At the PBEsol level, the B step (close-packed, with a triangular microfacet) on the (111) surface of Co (Fm-3m) (unreconstructed, one layer high, from the vicinal (553) surface with terraces 9.2 Å wide) shows a decrease in step formation energy per step period upon structural relaxation of 37 meV, a broken-bond count per step-edge repeat length (terrace contribution subtracted, neighbour cut-off 2.94 Å) of 2, a repeat distance along the step of 2.45 angstrom and a height of the surface step of 2.00 angstrom.